According to LDA, KNa$_2$Sb [No. 225] (-0.8% biaxial strain in the (001) plane) has an E$_{strain}$ of 0.548 meV per atom and a mean biaxial stress (tension positive) of -0.335 GPa.
According to r²SCAN, H$_5$KNa$_2$Zn [No. 71] (-1.5% biaxial strain in the (001) plane) has an E$_{strain}$ of 1.359 meV per atom and a mean biaxial stress (tension positive) of -1.162 GPa.
At the r²SCAN level, β-BeO (+2.4% biaxial strain in the (001) plane) shows an E$_{strain}$ of 10.29 meV per atom and a mean biaxial stress (tension positive) of 9.860 GPa.
According to PBEsol, Al$_2$As$_4$Ca$_3$ [No. 15] (-1.2% biaxial strain in the (010) plane) has an E$_{strain}$ of 2.497 meV per atom and a mean biaxial stress (tension positive) of -1.451 GPa.
According to r²SCAN, rhombohedral BaO$_3$Ti (-1.6% biaxial strain in the (11-20) plane) has an E$_{strain}$ of 5.818 meV per atom and a mean biaxial stress (tension positive) of -4.629 GPa.
At the PET-OMAD-S (machine-learned potential) level, AsB$_5$N$_3$P [No. 44] (+3% biaxial strain in the (100) plane) shows an E$_{strain}$ of 23.54 meV per atom and a mean biaxial stress (tension positive) of 14.78 GPa.
At the PET-MAD-S 1.6 (machine-learned potential) level, As$_2$LaNi$_2$ [No. 139] (-0.75% biaxial strain in the (001) plane) shows an E$_{strain}$ of 0.883 meV per atom and a mean biaxial stress (tension positive) of -1.091 GPa.
According to PBEsol, Al$_3$As$_2$P [No. 119] (+0.8% biaxial strain in the (110) plane) has an E$_{strain}$ of 0.945 meV per atom and a mean biaxial stress (tension positive) of 0.882 GPa.
According to r²SCAN+D3(BJ)-ATM, orthorhombic KNbO$_3$ (-1.6% biaxial strain in the (010) plane) has an E$_{strain}$ of 7.530 meV per atom and a mean biaxial stress (tension positive) of -5.976 GPa.
According to LDA, La$_2$O$_2$PSbZn$_2$ [No. 99] (+1.5% uniaxial strain along [100]) has an E$_{strain}$ of 1.758 meV per atom and a σ$_{uniaxial}$ (tensile > 0) of 1.959 GPa.
According to B3LYP, plattnerite (O$_2$Pb) (+1.5% biaxial strain in the (110) plane, other dimensions held) has an E$_{strain}$ of 6.446 meV per atom and a mean biaxial stress (tension positive) of 4.788 GPa.
At the HSE06 level, AlB2-type MgB2 [P6/mmm] (-3% uniaxial strain along [11-20]) (remark: doubtful) shows an E$_{strain}$ of 10.32 meV per atom.
According to SevenNet-0 (machine-learned potential), ReRh$_2$ [No. 63] (+1% biaxial strain in the (010) plane) has an E$_{strain}$ of 1.731 meV per atom and a mean biaxial stress (tension positive) of 2.025 GPa.
According to MACE-MPA-0 (machine-learned potential), AsB$_3$PSb [No. 156] (+1.6% uniaxial strain along [0001]) has an E$_{strain}$ of 2.591 meV per atom and a σ$_{uniaxial}$ (tensile > 0) of 3.494 GPa.
According to r²SCAN, KCN [Pmmn] (+2.25% shear strain between [001] and [100]) has an E$_{strain}$ of 0.151 meV per atom and a τ of 0.100 GPa.
At the LDA level, In2Al2PAs3 [R3m] (+1.12% shear strain between [1-100] and [11-20]) shows an E$_{strain}$ of 0.375 meV per atom and a τ of 0.437 GPa.